At the GGA-PBEsol level, trigonal Cd₂ZnS₃ (space group P3m1) shows an orientationally averaged effective hole mass (harmonic average) of 0.315 m_e.
According to r²SCAN, NaMnBi (space group P4/nmm) (+1.5% biaxial strain in the (110) plane, other dimensions held) has an orientationally averaged effective hole mass (harmonic average) of 0.243 m_e, a maximum local spin moment of 4.214 Bohr magnetons, an elastic strain energy of 2.785 meV atom⁻¹ and a mean in-plane stress (negative in compression) of 0.901 GPa. Experimentally, unstrained NaMnBi (PbFCl type, P4/nmm) has an ordered moment of 4.58 μB (for Mn, extrapolated to 0 K).
At the PBE+D3(BJ) level, trigonal Sn₃SSe₅ (space group P3m1) shows an orientationally averaged effective hole mass (harmonic average) of 0.576 m_e.
At the GGA-PBE level, monoclinic SnGe₄Si₇ (space group Cm) (remark: doubtful: the gap is so narrow that the bands may be inverted) shows an orientationally averaged effective hole mass (harmonic average) of 0.144 m_e.
At the GGA-PBEsol level, rhombohedral KGeI₃ (space group R3m) shows an orientationally averaged effective hole mass (harmonic average) of 0.057 m_e.
At the GGA-PBE level, ilmenite-type MgGeO3 (space group R-3) (remark: doubtful) shows an orientationally averaged effective hole mass (harmonic average) of 2.116 m_e.
At the GFN1-xTB (tight binding) level, orthorhombic SiC₃ (space group Imm2) (+2% strain applied along the [100] axis) shows an orientationally averaged effective hole mass (harmonic average) of 1.050 m_e, an elastic strain energy of 5.180 meV atom⁻¹ and an applied uniaxial stress (σ > 0 for tension) of 9.806 GPa.
According to revPBE, monoclinic Cd₂Mg₃Se₂Te₃ (space group Cm) (remark: doubtful) has an orientationally averaged effective hole mass (harmonic average) of 0.391 m_e.
According to RPBE, Rb2Ca2Cl5Br (space group Cmmm) (remark: doubtful) has an orientationally averaged effective hole mass (harmonic average) of 1.700 m_e.
According to optB88-vdW, monoclinic HfZrO₄ (space group Pc) (remark: doubtful) has an orientationally averaged effective hole mass (harmonic average) of 2.350 m_e.
According to optB88-vdW, Ruddlesden–Popper Sr3Ti2O7 (space group I4/mmm) has an orientationally averaged effective hole mass (harmonic average) of 1.425 m_e.
At the TPSS level, trigonal ScAl₃O₆ (space group P-3m1) (P = 8 GPa) shows an orientationally averaged effective hole mass (harmonic average) of 0.807 m_e.
At the GGA-PBE level, HfGe2SiO8 (space group Pmmm) shows an orientationally averaged effective hole mass (harmonic average) of 1.954 m_e, a polycrystalline shear modulus in the Voigt-Reuss-Hill approximation of 116.3 GPa and a Hill Young's modulus EH of 294.5 GPa.
According to GGA-PBE, SnGe2O6 (space group C222) (remark: doubtful) has an orientationally averaged effective hole mass (harmonic average) of 3.732 m_e.
According to PBEsol+U, triclinic NaMnO₂ (space group P-1) (remark: doubtful) has an orientationally averaged effective hole mass (harmonic average) of 2.169 m_e.
At the PBEsol+D3(BJ) level, MgHg3Ge2Se8 (space group C2) shows an orientationally averaged effective hole mass (harmonic average) of 0.144 m_e.